- FrRbNa₂OBr₂ (I4mm, No. 107): PBEsol electron effective mass 0.30 m_0
- Hg3STe2 (Imm2): r2SCAN lowest ω_opt(Γ) (< 0 if imaginary) 18.12 cm⁻¹
- RuCu₇ (Fm3̄m, No. 225): PBEsol Poisson's ratio (Hill) 0.360, longitudinal acoustic velocity (polycrystalline average) 5.196 km s⁻¹, polycrystalline shear wave velocity 2.431 km s⁻¹, ΘD (elastic) 359.0 K
- Cs₂Na₂SIBr (I4mm, No. 107): PBEsol0 theoretical VBM–CBM gap 3.81 eV